crystal & space group & system & method & mean atomic volume [A^3/atom] \\
\hline
ScV2Ge & Cmcm & - & r2SCAN & 16.5 \\
InTiIrO5 & Cc & - & r2SCAN+U & 11.5 \\
CuHfO3 & Pc & - & r2SCAN & 10.9 \\
Mn2VS3 & P6_3/mcm & - & r2SCAN+rVV10 & 16.5 \\
YVSi & Pnma & - & r2SCAN & 19.6 \\
PdTiO4 & P21/c & no spin & r2SCAN & 10.6 \\
Cs2BaTe2O8 & Cm & - & r2SCAN & 20.4 \\
TaWOs4Al2 & P4/mmm & - & r2SCAN & 14.6 \\